Mo(111) with one Mo atom 5.2 Å below the surface replaced by Ni
functional: BEEF-vdW on rescaled rev-vdW-DF2 geometries
remark: the same calculation in rev-vdW-DF2 missed its lab check on pure metals
substitution energy (Ni taken from ferromagnetic solid Ni, Mo returned to solid Mo): 0.99 eV

MgO (Fm-3m), B on Mg's site next to Ti on Mg's site, charge +3, Cs symmetry, local vibrational mode: the 2nd highest of 4
functional: r2SCAN
remark: its lab check passed, but had no case like this
isotope shift of the harmonic wavenumber (¹⁰B in place of ¹¹B at the defect's B): 41.6 cm-1
isotope shift of the harmonic wavenumber (¹⁸O in place of ¹⁶O at an O 1.41 Å from the defect's B): -8.3 cm-1

an In vacancy near the interface of HfO2 on In-terminated InAs(001), 1.0 Å into the InAs from interface 2, the lower cation-terminated (001) face of InAs against HfO2, at a site bonded to 2 As + 2 O
functional: TASK
remark: one site in one model; one charge is only metastable; the defect moves or rebonds away from this site; includes a wider rearrangement of the stack; the same calculation in HSE06 missed its lab check
transition level above valence band of InAs (-1/-2): 1.26 eV
transition level above valence band of InAs (-1/-3): 0.90 eV

vacuum-separated Hf0.5Zr0.5O2 (101) slab containing 5 cation planes and constructed from the tetragonal structure (space group P42/nmc), 3.6 × 3.6 × 5.2 Å indexing cell, Hf,Zr alternating planes, 2 N for 3 O, 1× on each face per 45 Å²
functional: r2SCAN+rVV10
remark: not checked against measurements; it may have no barrier to the lower form; only metastable
change from the bulk in the spacing between cation layers 1 and 2 (counted from the face with the higher vacuum level): -1.0 %
change from the bulk in the spacing between cation layers 2 and 3 (counted from the face with the higher vacuum level): 1.1 %
change from the bulk in the spacing between cation layers 3 and 4 (counted from the face with the higher vacuum level): 1.7 %
change from the bulk in the spacing between cation layers 4 and 5 (counted from the face with the higher vacuum level): -2.8 %